DFT results

Calculations on Zn2PtO4 in Cmmm with HSE06 yield a computed bandgap energy of 3.12 eV.
Calculations on Ag4Pt2InAl in P-6m2 with LDA yield a cell volume per atom of 17.3 Å3/atom.
Calculations on tetragonal ordered AuBr0.5I0.5 in P-42_1m, #113 (at 0.5 GPa) with HSE06+D3(BJ) yield a cell volume per atom of 28.2 Å3/atom.
With MACE-MPA-0+D3(BJ) (machine-learned potential), we obtain for Ba4Tl3InBi3As in Cm a S-wave velocity of the polycrystalline material of 1.483 km s⁻¹ and a Debye temperature derived from elastic moduli of 147.0 K.
Calculations on tetragonal KRbMg2Sb2 in P4mm, #99 with PBEsol+D3(BJ) yield a cell volume per atom of 30.6 Å3/atom.
Calculations on Ca2PtAuP2 in P-6m2 with optPBE-vdW yield a density of states N(E) averaged over approximately EF ± 0.2 eV of 0.315 states/eV per atom, an arithmetic mean of the Voigt and Reuss shear moduli of 33.85 GPa, a Hill-averaged Young's modulus of 88.89 GPa, an elastic stiffness coefficient c11 of 166.0 GPa, an elastic stiffness coefficient c12 of 99.11 GPa and an elastic stiffness coefficient c13 of 35.47 GPa.
Calculations on K2MgSiTe4 in I-4 with PET-MAD-S 1.6 (machine-learned potential) yield a ΔEf of -0.87 eV per atom.
With HISS, we obtain for orthorhombic V3C2N in Immm, #71 (+1.5% biaxial strain parallel to (001)) a computed bandgap energy of 0.00 eV.
Experimentally, unstrained WSnO4 (β, P213) has an optical gap of 2.91 eV (powder, microcubes). With DD-r2SCANH, we obtain for WSnO4 in Pnna (+1% biaxial strain in the (001) plane) a computed minimum direct energy gap of 2.827 eV.
With SevenNet-l3i5 (machine-learned potential), we obtain for monoclinic Ag4SiGeSe6 in Cm, #8 a cell volume per atom of 26.2 Å3/atom.
With PBEsol, we obtain for rhombohedral PbSnO3 (lead metastannate) in R-3, #148 a lowest optical-branch frequency at the BZ center (negative for an imaginary mode) of 84.49 cm^-1, a relative permittivity εr (electronic contribution, averaged over directions) of 4.905, a long-wavelength index of refraction (isotropic average) of 2.215 and a birefringence Δn (ne − no) of -0.090.
Calculations on rhombohedral HfNbC2 in R3m, #160 with PET-OMat-S (machine-learned potential) yield an elastic stiffness coefficient c44 of 80.08 GPa, a Hill-averaged Poisson ratio of 0.281, a polycrystalline longitudinal sound velocity of 6.362 km s⁻¹, a S-wave velocity of the polycrystalline material of 3.509 km s⁻¹ and a Debye temperature derived from elastic moduli of 504.8 K.
Calculations on L12-ordered CoPt3 (-1.5% biaxial strain parallel to (001)) with r2SCAN (remark: without LO-TO splitting) yield a maximum zone-center phonon frequency (no LO-TO splitting) of 208 cm^-1.
With r2SCAN+SOC, we obtain for Ca2Cu2AsSb in P-6m2 (+2.4% biaxial strain in the (10-10) plane) a cell volume per atom of 22.4 Å3/atom.
With LDA, we obtain for Zr2N in R-3m a cell volume per atom of 15.6 Å3/atom.
Calculations on monoclinic LuAlCl6 in C2, #5 with optB88-vdW (remark: doubtful: the pseudopotential, basis or grid may have caused an error) yield a lowest optical-branch frequency at the BZ center (negative for an imaginary mode) of -29.99 cm^-1.
Calculations on orthorhombic ordered Hf0.5Ti0.5Se2 in Pmn2_1, #31 with r2SCAN yield a ΔEf of -1.24 eV per atom.
With r2SCAN-L, we obtain for Pd4Ni in I4/mmm (+1% uniaxial strain along [110]) a density of states N(E) averaged over approximately EF ± 0.2 eV of 1.267 states/eV per atom, a spin polarization near EF of -45.61 % and a maximum local spin moment of 0.952 μB.
Calculations on trigonal ordered GaSe0.5S0.5 in P3m1, #156 (uniaxial strain ∥ [1-100]: +0.5%) with r2SCAN+D3(BJ) yield a ΔE vs. the undeformed cell of 0.184 meV per atom and a σ_uniaxial (tensile > 0) of 0.511 GPa.
With HSE12, we obtain for rhombohedral FrRuCl6 in R-3, #148 (remark: not the ground state) a cell volume per atom of 32.1 Å3/atom.
Experiment gives InSe (hexagonal layered) a smallest direct gap of 1.4 eV. With DD-RSH-CAM, we obtain for orthorhombic InSe (indium monoselenide) in Pnnm, #58 a computed minimum direct energy gap of 1.971 eV.
When unstrained Si (Fd-3m) is measured, the highest zone-centre phonon is 523 cm⁻¹ (298 K, Raman scattering). With r2SCAN, we obtain for cubic Si (silicon) in Ia-3, #206 (+1% biaxial strain parallel to (110)) (remark: doubtful: differences from other cells or methods may come from unequal k-meshes, smearings or other settings; without LO-TO splitting) a maximum zone-center phonon frequency (no LO-TO splitting) of 451 cm^-1.
With PBEsol, we obtain for Al4Si3GeP4 in Cm (remark: doubtful) a relative permittivity εr (electronic contribution, averaged over directions) of 10.60 and a long-wavelength index of refraction (isotropic average) of 3.255.
Calculations on hexagonal BaAuSn in P6_3/mmc, #194 with PET-MAD-S 1.6 (machine-learned potential) yield a cell volume per atom of 31.7 Å3/atom.
With LDA, we obtain for ScInN2 in P3m1 a lowest optical-branch frequency at the BZ center (negative for an imaginary mode) of 124.4 cm^-1.
Calculations on orthorhombic Ca2CdSbBi in Cmc2_1, #36 with r2SCAN yield a me* of 0.30 m_e.
With PBEsol, we obtain for trigonal RbCdBiI6 in P312, #149 (remark: without LO-TO splitting) a maximum zone-center phonon frequency (no LO-TO splitting) of 131 cm^-1.
Calculations on trigonal Al3PSb2 in P3m1, #156 (uniaxial strain ∥ [0001]: -0.8%) with r2SCAN yield a cell volume per atom of 26.2 Å3/atom.
With Stillinger-Weber (force field), we obtain for orthorhombic Hg4ZnS4Te in Imm2, #44 a bulk elastic modulus of 67 GPa.
With vdW-DF3-opt2, we obtain for hexagonal InAgZn in P-6m2, #187 a density of states N(E) averaged over approximately EF ± 0.2 eV of 0.293 states/eV per atom and a Fermi velocity averaged over the Fermi surface of 11.11 10⁵ m/s.
With PBEsol, we obtain for HfIrAuIn in F-43m (on the lattice of HfIrCuIn) a density of states N(E) averaged over approximately EF ± 0.2 eV of 0.514 states/eV per atom, a Fermi velocity averaged over the Fermi surface of 5.424 10⁵ m/s, a free-carrier plasma energy averaged over all directions of 5.125 eV and a ρ0λ averaged over transport directions of 11.30 10⁻¹⁶ Ω m².
With PET-OMat-S (machine-learned potential), we obtain for monoclinic NaAuBaTe2 in P2/c, #13 a Debye temperature derived from elastic moduli of 118.3 K.